Computed values

DD-RSH-CAM gives H on Se's site in Ge4Se3S (P-1) (an ordered alloy, on the 2i site with 3 Ge neighbours at a mean 2.57 Å) a d_NN(H–Ge) at q = +1 of 1.80 angstrom, an off-center displacement of H (charge state +1) of 0.97 angstrom, a d_NN(H–Ge) at q = -1 of 1.61 angstrom and an off-center displacement of H (charge state -1) of 1.37 angstrom.